DFT results

When Au2Ag2Al [I4/mmm] is calculated with LDA (VWN), the mean density of states in a window of roughly ±0.2 eV centred on E_F is 0.265 states/eV per atom.
We ran HSE06 on InGaSbN [P4/nmm] and found that its mean density of states in a window of roughly ±0.2 eV centred on E_F is 0.211 states/eV per atom.
When CaCu2Zn3 [P6/mmm] is calculated with GAM, the mean density of states in a window of roughly ±0.2 eV centred on E_F is 0.438 states/eV per atom.
When Ba2AgAu4Sb3 [P-4m2] is calculated with r2SCAN+SOC, the mean density of states in a window of roughly ±0.2 eV centred on E_F is 0.272 states/eV per atom.
When ZrGa2Al [I-4m2] is calculated with r2SCAN, the mean density of states in a window of roughly ±0.2 eV centred on E_F is 0.269 states/eV per atom, the mean magnitude of the group velocity on the Fermi surface is 7.664 10⁵ m/s, the direction-averaged Drude plasma frequency is 5.060 eV, the intraband plasma frequency ω_p (E ∥ ab) is 5.233 eV, the Drude plasma energy ħω_p along the c axis is 4.697 eV and the mean ρ_0 × λ over crystal directions is 15.76 10⁻¹⁶ Ω m².
When VRhSb [F-43m] (at p = 2.5 GPa) is calculated with r2SCAN, the mean density of states in a window of roughly ±0.2 eV centred on E_F is 0.686 states/eV per atom, the mean magnitude of the group velocity on the Fermi surface is 2.008 10⁵ m/s, the spin polarization near the Fermi level is 99.76 % and the maximum site-projected spin moment is 1.248 μB.
We ran r2SCAN+rVV10 on Co2Ga2Ge [P-3m1] and found that its mean density of states in a window of roughly ±0.2 eV centred on E_F is 0.626 states/eV per atom.
We ran HSE06 on MoIrSi [Imma] and found that its mean density of states in a window of roughly ±0.2 eV centred on E_F is 0.425 states/eV per atom.
When Ti4AlC2S [P-6m2] is calculated with rSCAN, the mean density of states in a window of roughly ±0.2 eV centred on E_F is 0.272 states/eV per atom.
When ordered NaGaS1.5Se0.5 [R3m] (using the In2Ga2S3Se cell parameters) is calculated with r2SCAN, the mean density of states in a window of roughly ±0.2 eV centred on E_F is 0.670 states/eV per atom.
We ran r2SCAN on Zn2Pt5Cu [I4/mmm] (remark: doubtful) and found that its mean density of states in a window of roughly ±0.2 eV centred on E_F is 0.543 states/eV per atom.
When ordered W0.5Mo0.5Si0.5Ge1.5 [Cm] is calculated with PBEsol, the mean density of states in a window of roughly ±0.2 eV centred on E_F is 0.202 states/eV per atom, the shear modulus (VRH average) is 157.8 GPa, the Young's modulus E in the Hill approximation is 372.9 GPa, the isotropic Poisson ratio (VRH) is 0.181, the polycrystalline longitudinal elastic wave velocity v_l is 6.350 km/s and the polycrystalline transverse sound velocity is 3.963 km/s.
We ran WC on GePdNi2Si2 [P4mm] and found that its mean density of states in a window of roughly ±0.2 eV centred on E_F is 0.466 states/eV per atom.
We ran LDA on ordered Ge0.375Sn0.625 [P-43m] and found that its mean density of states in a window of roughly ±0.2 eV centred on E_F is 0.063 states/eV per atom.
When CaLaNiCu [Amm2] (uniaxial [001] strain of -4.5%, laterally clamped) is calculated with r2SCAN+SOC, the mean density of states in a window of roughly ±0.2 eV centred on E_F is 0.704 states/eV per atom and the mean magnitude of the group velocity on the Fermi surface is 3.639 10⁵ m/s.
We ran HSE06 on NbSn [P213] and found that its mean density of states in a window of roughly ±0.2 eV centred on E_F is 0.344 states/eV per atom.